Simulation summary

HSE06 on r2SCAN geometries run on underdense amorphous InGaZnO4 of density 5.53 g/cm³, Zn atom (bonded to 4 O; 3.42 Å from the defect) at an O vacancy (charge 0; the missing O was bonded to 1 In, 2 Ga and 1 Zn; nearest metals Ga at 1.7 Å, Zn at 1.8 Å, In at 2.4 Å, Ga at 2.5 Å and Ga at 3.4 Å) (remark: such values missed their lab check; a learned potential made the glass) finished: quadrupole coupling C_Q of ⁶⁷Zn = 29.9 MHz
HSE06 on r2SCAN geometries run on amorphous oxide with a metal composition of In:Ga:Zn = 1:1:4, Zn atom (bonded to 4 O; 3.17 Å from the defect) at an O vacancy holding one H (charge -1; as H on metal; the missing O was bonded to 4 Zn; nearest metals Zn at 1.1 Å, Zn at 1.6 Å, Zn at 2.2 Å, Zn at 3.2 Å and Zn at 3.3 Å) (remark: such values missed their lab check; a learned potential made the glass; metals trap two of the electrons, and in HSE06 such forms are almost never as stable as charge +1; includes a lasting rearrangement of the glass) finished: quadrupole coupling C_Q of ⁶⁷Zn = 36.1 MHz